Calculated properties

1. YAuSn, (10-10)-cut slab, with a thickness of about 8 Å: DFT (PBE) work function φ 4.48 eV